Calculated properties

When thermal ALD of Ni on Ni(111) from Ni(tmeda)Cl2, then HI, then H2 (doses: 10 Pa for 2 s then 100 Pa for 10 s then 100 Pa for 10 s, with 5 s purges, tmeda: tetramethylethylenediamine) is calculated with a mean-field microkinetic model on r2SCAN+rVV10//rev-vdW-DF2 (worse than guessing on published processes) (remark: this model missed its lab check; the model has no sink for the precursor's carbon, so any that stays limits growth; the precursor may be bound too weakly, as this method favours another spin; etching; that may be false, as this functional puts deposition too far uphill), the net areal density of Ni atoms added per cycle at 400 °C is -2.0 atoms/nm².